Relaxed structures from a DFT study of HCOOH adsorbed on Ir(111) precovered with 7.8 Cl per nm²

They can include metastable forms and reference structures, such as a clean host or a free molecule. Learned potentials proposed many of the starting structures, and made any amorphous part.

A slab (CCl8H2Ir96O2), relaxed in rev-vdW-DF2 with the first 64 atoms held:
109
Lattice="10.9144 0 0 -5.4572 9.4522 0 0 0 30" pbc="T T F"
Ir 1.364 0.788 6
Ir 4.093 0.788 6
Ir 6.822 0.788 6
Ir 9.55 0.788 6
Ir 0 3.151 6
Ir 2.729 3.151 6
Ir 5.457 3.151 6
Ir 8.186 3.151 6
Ir -1.364 5.514 6
Ir 1.364 5.514 6
Ir 4.093 5.514 6
Ir 6.822 5.514 6
Ir -2.729 7.877 6
Ir 0 7.877 6
Ir 2.729 7.877 6
Ir 5.457 7.877 6
Ir 0 0 8.228
Ir 2.729 0 8.228
Ir 5.457 0 8.228
Ir 8.186 0 8.228
Ir -1.364 2.363 8.228
Ir 1.364 2.363 8.228
Ir 4.093 2.363 8.228
Ir 6.822 2.363 8.228
Ir -2.729 4.726 8.228
Ir 0 4.726 8.228
Ir 2.729 4.726 8.228
Ir 5.457 4.726 8.228
Ir -4.093 7.089 8.228
Ir -1.364 7.089 8.228
Ir 1.364 7.089 8.228
Ir 4.093 7.089 8.228
Ir 0 1.575 10.456
Ir 2.729 1.575 10.456
Ir 5.457 1.575 10.456
Ir 8.186 1.575 10.456
Ir -1.364 3.938 10.456
Ir 1.364 3.938 10.456
Ir 4.093 3.938 10.456
Ir 6.822 3.938 10.456
Ir -2.729 6.301 10.456
Ir 0 6.301 10.456
Ir 2.729 6.301 10.456
Ir 5.457 6.301 10.456
Ir -4.093 8.665 10.456
Ir -1.364 8.665 10.456
Ir 1.364 8.665 10.456
Ir 4.093 8.665 10.456
Ir 1.364 0.788 12.684
Ir 4.093 0.788 12.684
Ir 6.822 0.788 12.684
Ir 9.55 0.788 12.684
Ir 0 3.151 12.684
Ir 2.729 3.151 12.684
Ir 5.457 3.151 12.684
Ir 8.186 3.151 12.684
Ir -1.364 5.514 12.684
Ir 1.364 5.514 12.684
Ir 4.093 5.514 12.684
Ir 6.822 5.514 12.684
Ir -2.729 7.877 12.684
Ir 0 7.877 12.684
Ir 2.729 7.877 12.684
Ir 5.457 7.877 12.684
Ir -1.358 2.367 14.895
Ir 4.098 2.363 14.869
Ir 0.01 4.711 14.946
Ir 2.723 4.722 14.898
Ir 5.473 4.723 14.899
Ir 8.183 4.709 14.944
Ir -1.359 7.078 14.871
Ir 1.372 7.073 14.947
Ir 4.098 7.103 14.899
Ir 6.821 7.072 14.947
Ir -5.438 9.445 14.888
Ir -2.726 9.439 14.912
Ir 0.008 9.441 14.911
Ir 2.719 9.444 14.889
Ir 1.368 2.348 14.956
Ir 6.826 2.346 14.952
Ir 4.099 3.921 17.018
Ir -1.354 8.622 17.031
Ir 4.1 8.655 17.028
Ir 0.04 1.575 17.071
Ir 2.745 1.576 17.085
Ir 5.461 1.579 17.084
Ir 8.166 1.575 17.069
Ir -1.366 3.912 17.124
Ir 6.807 3.929 17.144
Ir -2.724 6.288 17.085
Ir 0.015 6.287 17.084
Ir 2.747 6.302 17.086
Ir 5.453 6.308 17.089
Ir -4.075 8.649 17.143
Ir 1.398 3.925 17.152
Ir 1.369 8.652 17.152
Cl 9.575 0.792 18.964
Cl -1.354 6.872 19.041
Cl 4.108 1.308 19.084
Cl 4.094 6.292 19.108
O -1.182 3.96 19.229
Cl 1.77 3.88 19.483
Cl 6.476 3.948 19.453
Cl -4.08 8.623 19.467
Cl 1.38 8.63 19.477
C -1.512 3.429 20.296
H 8.471 2.873 20.456
H 0.11 3.945 21.057
O -0.75 3.539 21.359

A slab (CCl8H2Ir96O2), relaxed in rev-vdW-DF2 with the first 64 atoms held:
109
Lattice="10.9144 0 0 -5.4572 9.4522 0 0 0 30" pbc="T T F"
Ir 1.364 0.788 6
Ir 4.093 0.788 6
Ir 6.822 0.788 6
Ir 9.55 0.788 6
Ir 0 3.151 6
Ir 2.729 3.151 6
Ir 5.457 3.151 6
Ir 8.186 3.151 6
Ir -1.364 5.514 6
Ir 1.364 5.514 6
Ir 4.093 5.514 6
Ir 6.822 5.514 6
Ir -2.729 7.877 6
Ir 0 7.877 6
Ir 2.729 7.877 6
Ir 5.457 7.877 6
Ir 0 0 8.228
Ir 2.729 0 8.228
Ir 5.457 0 8.228
Ir 8.186 0 8.228
Ir -1.364 2.363 8.228
Ir 1.364 2.363 8.228
Ir 4.093 2.363 8.228
Ir 6.822 2.363 8.228
Ir -2.729 4.726 8.228
Ir 0 4.726 8.228
Ir 2.729 4.726 8.228
Ir 5.457 4.726 8.228
Ir -4.093 7.089 8.228
Ir -1.364 7.089 8.228
Ir 1.364 7.089 8.228
Ir 4.093 7.089 8.228
Ir 0 1.575 10.456
Ir 2.729 1.575 10.456
Ir 5.457 1.575 10.456
Ir 8.186 1.575 10.456
Ir -1.364 3.938 10.456
Ir 1.364 3.938 10.456
Ir 4.093 3.938 10.456
Ir 6.822 3.938 10.456
Ir -2.729 6.301 10.456
Ir 0 6.301 10.456
Ir 2.729 6.301 10.456
Ir 5.457 6.301 10.456
Ir -4.093 8.665 10.456
Ir -1.364 8.665 10.456
Ir 1.364 8.665 10.456
Ir 4.093 8.665 10.456
Ir 1.364 0.788 12.684
Ir 4.093 0.788 12.684
Ir 6.822 0.788 12.684
Ir 9.55 0.788 12.684
Ir 0 3.151 12.684
Ir 2.729 3.151 12.684
Ir 5.457 3.151 12.684
Ir 8.186 3.151 12.684
Ir -1.364 5.514 12.684
Ir 1.364 5.514 12.684
Ir 4.093 5.514 12.684
Ir 6.822 5.514 12.684
Ir -2.729 7.877 12.684
Ir 0 7.877 12.684
Ir 2.729 7.877 12.684
Ir 5.457 7.877 12.684
Ir 2.736 0.013 14.908
Ir 8.193 0.013 14.908
Ir -1.352 2.352 14.898
Ir 1.358 2.352 14.899
Ir 4.106 2.353 14.899
Ir 6.815 2.351 14.898
Ir -2.722 4.739 14.909
Ir 2.735 4.74 14.908
Ir -1.352 7.079 14.9
Ir 1.359 7.078 14.898
Ir 4.106 7.079 14.899
Ir 6.815 7.077 14.9
Ir 0.004 4.707 14.955
Ir 5.462 4.706 14.953
Ir 0.005 9.433 14.952
Ir 5.462 9.434 14.952
Ir 0.013 1.548 17.145
Ir 2.737 1.549 17.062
Ir 5.467 1.547 17.145
Ir 8.195 1.549 17.062
Ir -1.338 3.935 17.081
Ir 1.356 3.936 17.077
Ir 4.119 3.935 17.079
Ir 6.812 3.935 17.076
Ir -2.718 6.274 17.067
Ir 0.011 6.272 17.15
Ir 2.738 6.275 17.063
Ir 5.469 6.273 17.145
Ir -4.101 8.661 17.076
Ir -1.337 8.66 17.079
Ir 1.356 8.661 17.075
Ir 4.121 8.661 17.078
Cl 8.188 3.144 18.968
Cl 2.735 3.179 18.98
Cl -2.721 7.916 18.971
Cl 2.745 7.916 18.978
Cl 0.011 1.325 19.457
Cl 5.46 1.32 19.457
Cl 5.459 6.049 19.459
Cl 0.062 6.095 19.489
H -1.648 5.474 20.889
O -2.328 5.037 21.461
O -2.888 7.186 21.941
C -3.051 5.996 22.071
H 7.093 5.53 22.714

A slab (CCl8H2Ir96O2), relaxed in rev-vdW-DF2 with the first 64 atoms held:
109
Lattice="10.9144 0 0 -5.4572 9.4522 0 0 0 30" pbc="T T F"
Ir 1.364 0.788 6
Ir 4.093 0.788 6
Ir 6.822 0.788 6
Ir 9.55 0.788 6
Ir 0 3.151 6
Ir 2.729 3.151 6
Ir 5.457 3.151 6
Ir 8.186 3.151 6
Ir -1.364 5.514 6
Ir 1.364 5.514 6
Ir 4.093 5.514 6
Ir 6.822 5.514 6
Ir -2.729 7.877 6
Ir 0 7.877 6
Ir 2.729 7.877 6
Ir 5.457 7.877 6
Ir 0 0 8.228
Ir 2.729 0 8.228
Ir 5.457 0 8.228
Ir 8.186 0 8.228
Ir -1.364 2.363 8.228
Ir 1.364 2.363 8.228
Ir 4.093 2.363 8.228
Ir 6.822 2.363 8.228
Ir -2.729 4.726 8.228
Ir 0 4.726 8.228
Ir 2.729 4.726 8.228
Ir 5.457 4.726 8.228
Ir -4.093 7.089 8.228
Ir -1.364 7.089 8.228
Ir 1.364 7.089 8.228
Ir 4.093 7.089 8.228
Ir 0 1.575 10.456
Ir 2.729 1.575 10.456
Ir 5.457 1.575 10.456
Ir 8.186 1.575 10.456
Ir -1.364 3.938 10.456
Ir 1.364 3.938 10.456
Ir 4.093 3.938 10.456
Ir 6.822 3.938 10.456
Ir -2.729 6.301 10.456
Ir 0 6.301 10.456
Ir 2.729 6.301 10.456
Ir 5.457 6.301 10.456
Ir -4.093 8.665 10.456
Ir -1.364 8.665 10.456
Ir 1.364 8.665 10.456
Ir 4.093 8.665 10.456
Ir 1.364 0.788 12.684
Ir 4.093 0.788 12.684
Ir 6.822 0.788 12.684
Ir 9.55 0.788 12.684
Ir 0 3.151 12.684
Ir 2.729 3.151 12.684
Ir 5.457 3.151 12.684
Ir 8.186 3.151 12.684
Ir -1.364 5.514 12.684
Ir 1.364 5.514 12.684
Ir 4.093 5.514 12.684
Ir 6.822 5.514 12.684
Ir -2.729 7.877 12.684
Ir 0 7.877 12.684
Ir 2.729 7.877 12.684
Ir 5.457 7.877 12.684
Ir 2.736 0.013 14.908
Ir 8.193 0.013 14.908
Ir -1.352 2.353 14.898
Ir 1.358 2.352 14.899
Ir 4.106 2.353 14.898
Ir 6.815 2.351 14.898
Ir -2.722 4.739 14.909
Ir 2.735 4.74 14.908
Ir -1.352 7.079 14.899
Ir 1.359 7.078 14.898
Ir 4.106 7.079 14.899
Ir 6.815 7.078 14.9
Ir 0.004 4.707 14.955
Ir 5.462 4.706 14.953
Ir 0.005 9.433 14.952
Ir 5.462 9.434 14.952
Ir 0.013 1.548 17.145
Ir 2.737 1.549 17.062
Ir 5.467 1.548 17.145
Ir 8.195 1.549 17.062
Ir -1.338 3.935 17.081
Ir 1.356 3.936 17.077
Ir 4.119 3.935 17.079
Ir 6.812 3.935 17.076
Ir -2.719 6.274 17.067
Ir 0.01 6.272 17.149
Ir 2.737 6.275 17.063
Ir 5.469 6.273 17.145
Ir -4.101 8.661 17.075
Ir -1.337 8.66 17.079
Ir 1.356 8.661 17.075
Ir 4.121 8.661 17.078
Cl 8.189 3.145 18.969
Cl 2.735 3.178 18.98
Cl -2.721 7.918 18.971
Cl 2.744 7.916 18.978
Cl 0.011 1.323 19.457
Cl 5.46 1.32 19.457
Cl 5.458 6.05 19.459
Cl 0.061 6.092 19.489
H -1.666 5.506 20.884
O -2.355 5.077 21.452
O -2.883 7.231 21.947
C -3.063 6.042 22.068
H 7.075 5.583 22.709

A slab (CCl8H2Ir96O2), relaxed in rev-vdW-DF2 with the first 64 atoms held:
109
Lattice="10.9144 0 0 -5.4572 9.4522 0 0 0 30" pbc="T T F"
Ir 1.364 0.788 6
Ir 4.093 0.788 6
Ir 6.822 0.788 6
Ir 9.55 0.788 6
Ir 0 3.151 6
Ir 2.729 3.151 6
Ir 5.457 3.151 6
Ir 8.186 3.151 6
Ir -1.364 5.514 6
Ir 1.364 5.514 6
Ir 4.093 5.514 6
Ir 6.822 5.514 6
Ir -2.729 7.877 6
Ir 0 7.877 6
Ir 2.729 7.877 6
Ir 5.457 7.877 6
Ir 0 0 8.228
Ir 2.729 0 8.228
Ir 5.457 0 8.228
Ir 8.186 0 8.228
Ir -1.364 2.363 8.228
Ir 1.364 2.363 8.228
Ir 4.093 2.363 8.228
Ir 6.822 2.363 8.228
Ir -2.729 4.726 8.228
Ir 0 4.726 8.228
Ir 2.729 4.726 8.228
Ir 5.457 4.726 8.228
Ir -4.093 7.089 8.228
Ir -1.364 7.089 8.228
Ir 1.364 7.089 8.228
Ir 4.093 7.089 8.228
Ir 0 1.575 10.456
Ir 2.729 1.575 10.456
Ir 5.457 1.575 10.456
Ir 8.186 1.575 10.456
Ir -1.364 3.938 10.456
Ir 1.364 3.938 10.456
Ir 4.093 3.938 10.456
Ir 6.822 3.938 10.456
Ir -2.729 6.301 10.456
Ir 0 6.301 10.456
Ir 2.729 6.301 10.456
Ir 5.457 6.301 10.456
Ir -4.093 8.665 10.456
Ir -1.364 8.665 10.456
Ir 1.364 8.665 10.456
Ir 4.093 8.665 10.456
Ir 1.364 0.788 12.684
Ir 4.093 0.788 12.684
Ir 6.822 0.788 12.684
Ir 9.55 0.788 12.684
Ir 0 3.151 12.684
Ir 2.729 3.151 12.684
Ir 5.457 3.151 12.684
Ir 8.186 3.151 12.684
Ir -1.364 5.514 12.684
Ir 1.364 5.514 12.684
Ir 4.093 5.514 12.684
Ir 6.822 5.514 12.684
Ir -2.729 7.877 12.684
Ir 0 7.877 12.684
Ir 2.729 7.877 12.684
Ir 5.457 7.877 12.684
Ir 2.736 0.013 14.907
Ir 8.193 0.013 14.908
Ir -1.351 2.353 14.899
Ir 1.358 2.352 14.899
Ir 4.106 2.353 14.899
Ir 6.815 2.352 14.899
Ir -2.721 4.739 14.909
Ir 2.735 4.739 14.909
Ir -1.353 7.079 14.898
Ir 1.359 7.077 14.899
Ir 4.106 7.079 14.899
Ir 6.815 7.077 14.899
Ir 0.005 4.707 14.956
Ir 5.461 4.706 14.953
Ir 0.004 9.433 14.953
Ir 5.461 9.432 14.951
Ir 0.013 1.546 17.141
Ir 2.737 1.549 17.061
Ir 5.468 1.547 17.146
Ir 8.194 1.55 17.064
Ir -1.337 3.936 17.084
Ir 1.355 3.935 17.079
Ir 4.119 3.934 17.079
Ir 6.814 3.933 17.077
Ir -2.719 6.274 17.064
Ir 0.013 6.274 17.148
Ir 2.737 6.274 17.064
Ir 5.469 6.273 17.145
Ir -4.102 8.66 17.074
Ir -1.338 8.661 17.078
Ir 1.357 8.662 17.074
Ir 4.119 8.661 17.077
Cl 2.735 3.177 18.983
Cl 8.193 3.17 18.967
Cl -2.731 7.908 18.977
Cl 2.742 7.91 18.978
Cl 0.01 1.284 19.45
Cl 5.464 1.321 19.457
Cl 5.463 6.044 19.456
Cl -0.003 6.159 19.488
H 0.337 4.434 20.942
O 0.581 3.876 21.722
O -1.667 3.563 21.823
C -0.549 3.37 22.243
H -0.308 2.743 23.122

A slab (CCl8H2Ir96O2), relaxed in rev-vdW-DF2 with the first 64 atoms held:
109
Lattice="10.9144 0 0 -5.4572 9.4522 0 0 0 30" pbc="T T F"
Ir 1.364 0.788 6
Ir 4.093 0.788 6
Ir 6.822 0.788 6
Ir 9.55 0.788 6
Ir 0 3.151 6
Ir 2.729 3.151 6
Ir 5.457 3.151 6
Ir 8.186 3.151 6
Ir -1.364 5.514 6
Ir 1.364 5.514 6
Ir 4.093 5.514 6
Ir 6.822 5.514 6
Ir -2.729 7.877 6
Ir 0 7.877 6
Ir 2.729 7.877 6
Ir 5.457 7.877 6
Ir 0 0 8.228
Ir 2.729 0 8.228
Ir 5.457 0 8.228
Ir 8.186 0 8.228
Ir -1.364 2.363 8.228
Ir 1.364 2.363 8.228
Ir 4.093 2.363 8.228
Ir 6.822 2.363 8.228
Ir -2.729 4.726 8.228
Ir 0 4.726 8.228
Ir 2.729 4.726 8.228
Ir 5.457 4.726 8.228
Ir -4.093 7.089 8.228
Ir -1.364 7.089 8.228
Ir 1.364 7.089 8.228
Ir 4.093 7.089 8.228
Ir 0 1.575 10.456
Ir 2.729 1.575 10.456
Ir 5.457 1.575 10.456
Ir 8.186 1.575 10.456
Ir -1.364 3.938 10.456
Ir 1.364 3.938 10.456
Ir 4.093 3.938 10.456
Ir 6.822 3.938 10.456
Ir -2.729 6.301 10.456
Ir 0 6.301 10.456
Ir 2.729 6.301 10.456
Ir 5.457 6.301 10.456
Ir -4.093 8.665 10.456
Ir -1.364 8.665 10.456
Ir 1.364 8.665 10.456
Ir 4.093 8.665 10.456
Ir 1.364 0.788 12.684
Ir 4.093 0.788 12.684
Ir 6.822 0.788 12.684
Ir 9.55 0.788 12.684
Ir 0 3.151 12.684
Ir 2.729 3.151 12.684
Ir 5.457 3.151 12.684
Ir 8.186 3.151 12.684
Ir -1.364 5.514 12.684
Ir 1.364 5.514 12.684
Ir 4.093 5.514 12.684
Ir 6.822 5.514 12.684
Ir -2.729 7.877 12.684
Ir 0 7.877 12.684
Ir 2.729 7.877 12.684
Ir 5.457 7.877 12.684
Ir 0.019 0 14.874
Ir 2.73 0.002 14.94
Ir 5.441 0.003 14.883
Ir -1.347 2.369 14.877
Ir 6.819 2.361 14.906
Ir 8.185 4.725 14.872
Ir -1.357 7.086 14.861
Ir 1.37 7.086 14.946
Ir 4.094 7.085 14.928
Ir 6.822 7.08 14.868
Ir 2.73 9.44 14.866
Ir 1.379 2.361 14.966
Ir 4.091 2.369 14.977
Ir 0.015 4.722 14.95
Ir 2.735 4.72 14.995
Ir 5.451 4.719 14.961
Ir 8.202 1.575 16.997
Ir -2.716 6.293 17
Ir 4.087 8.661 17.03
Ir 0.023 1.566 17.068
Ir 5.471 1.552 17.092
Ir -1.375 3.949 17.078
Ir 6.844 3.94 17.09
Ir 0 6.3 17.093
Ir 5.481 6.301 17.09
Ir -4.077 8.627 17.073
Ir -1.375 8.631 17.057
Ir 1.365 8.672 17.075
Ir 2.734 1.538 17.16
Ir 1.341 3.937 17.17
Ir 4.126 3.935 17.184
Ir 2.733 6.323 17.155
Cl 9.707 0.738 19.014
Cl 6.303 0.495 19.134
Cl 8.162 3.923 19.141
Cl -1.046 7.159 19.112
Cl 6.241 7.368 19.141
O 3.024 6.854 19.258
Cl 2.737 1.082 19.427
Cl 0.926 3.814 19.481
Cl 4.414 3.99 19.475
H 1.316 5.499 20.335
C 2.594 6.928 20.415
O 1.633 6.243 20.956
H 3.057 7.65 21.11
